{"compound": "cubic Mo₂Rh", "space_group": "Fm3̄m", "system": "at 3 GPa", "method": "LDA", "density of states N(E) averaged over approximately EF ± 0.2 eV [states/eV per atom]": 1.062, "mean Fermi velocity ⟨vF⟩ [10⁵ m/s]": 3.887}
{"compound": "orthorhombic HfZrTi₂N₄", "space_group": "Cmmm", "system": "+3% biaxial strain in the (001) plane", "method": "PBE", "density of states N(E) averaged over approximately EF ± 0.2 eV [states/eV per atom]": 0.470, "total energy per atom referenced to zero strain [meV/atom]": 30.19, "average of the two in-plane principal stresses (tension taken as positive) [GPa]": 14.27}
{"compound": "Zr3Nb2C5", "space_group": "I4/mmm", "method": "PBE", "density of states N(E) averaged over approximately EF ± 0.2 eV [states/eV per atom]": 0.300}
{"compound": "Zr2CN", "space_group": "R-3m", "system": "+1% biaxial strain in the (0001) plane, other dimensions held", "method": "RPBE", "density of states N(E) averaged over approximately EF ± 0.2 eV [states/eV per atom]": 0.267, "mean Fermi velocity ⟨vF⟩ [10⁵ m/s]": 7.846, "total energy per atom referenced to zero strain [meV/atom]": 4.507, "average of the two in-plane principal stresses (tension taken as positive) [GPa]": 5.407}
{"compound": "rock-salt ZnS", "method": "LDA", "remark": "doubtful", "density of states N(E) averaged over approximately EF ± 0.2 eV [states/eV per atom]": 0.162}
{"compound": "tetragonal Hf₃CrC₂N₂", "space_group": "P4mm", "system": "-1% biaxial strain in the (001) plane", "method": "PBE", "density of states N(E) averaged over approximately EF ± 0.2 eV [states/eV per atom]": 0.226, "spin polarization near the Fermi level [%]": 14.97, "maximum site-projected spin moment [μ_B]": 2.628, "average of the two in-plane principal stresses (tension taken as positive) [GPa]": -5.732}
{"compound": "orthorhombic Sr₂RhO₂S₂", "space_group": "Imm2", "system": "+1.5% uniaxial strain along [001]", "method": "PBE", "density of states N(E) averaged over approximately EF ± 0.2 eV [states/eV per atom]": 0.428, "spin polarization near the Fermi level [%]": -54.88, "maximum site-projected spin moment [μ_B]": 0.384, "total energy per atom referenced to zero strain [meV/atom]": 1.473, "uniaxial stress (tension positive) [GPa]": 1.786}
{"compound": "WP", "space_group": "P63/mmc", "system": "at 10 GPa", "method": "WC", "density of states N(E) averaged over approximately EF ± 0.2 eV [states/eV per atom]": 0.366}
{"compound": "hexagonal NbPbS₂", "space_group": "P6₃/mmc", "method": "PBEsol", "remark": "doubtful", "density of states N(E) averaged over approximately EF ± 0.2 eV [states/eV per atom]": 0.345}
{"compound": "hexagonal Ag₄In", "space_group": "P6̄m2", "system": "+2.4% biaxial strain in the (0001) plane", "method": "r²SCAN", "density of states N(E) averaged over approximately EF ± 0.2 eV [states/eV per atom]": 0.246}
{"compound": "rhombohedral TiBiFe₂O₆", "space_group": "R3", "system": "-2.4% uniaxial strain along [0001]", "method": "PBE", "density of states N(E) averaged over approximately EF ± 0.2 eV [states/eV per atom]": 0.726, "maximum site-projected spin moment [μ_B]": 3.496}
{"compound": "monoclinic LaNbS₄", "space_group": "Cm", "system": "at 0.5 GPa", "method": "PBE", "remark": "doubtful", "density of states N(E) averaged over approximately EF ± 0.2 eV [states/eV per atom]": 0.333}